According to r2SCAN+DMFT at 600 K with no U on the anions, paramagnetic, at long wavelengths, CaLaTiMoO6 [P21] (double counting: following, bands: r2scan, kelvin: 600, wavelength: 633) has a zero-frequency electronic refractive index n(0) within DMFT of 2.35.
At the PBEsol+DMFT at 600 K with no U on the anions, paramagnetic, at long wavelengths level, beta-BiFeO3 [Pnma, No. 62] (double counting: following, bands: pbesol, kelvin: 600, wavelength: 633) shows a zero-frequency electronic refractive index n(0) within DMFT of 2.62. Experimentally, BiFeO3 (R3c) has a refractive index of 2.6 (film, at 635 nm, transmission).
According to r2SCAN+DMFT at 600 K with no U on the anions, paramagnetic, at long wavelengths, Mo2P4O15 [P21] has a zero-frequency electronic refractive index n(0) within DMFT of 1.80.
At the r2SCAN+DMFT at 600 K with no U on the anions, paramagnetic, at long wavelengths level, orthorhombic CaV4O10 [Pmm2, No. 25] shows a zero-frequency electronic refractive index n(0) within DMFT of 2.24.
At the r2SCAN+DMFT at 600 K with no U on the anions, paramagnetic, at long wavelengths level, rhombohedral Ni2O3 [R-3, No. 148] (double counting: following, bands: r2scan, kelvin: 600, wavelength: 633) shows a zero-frequency electronic refractive index n(0) within DMFT of 4.71.
According to PBEsol+DMFT at 600 K with no U on the anions, paramagnetic, at long wavelengths, monoclinic ZnFeO(PO4) [Cc, No. 9] has a zero-frequency electronic refractive index n(0) within DMFT of 1.81.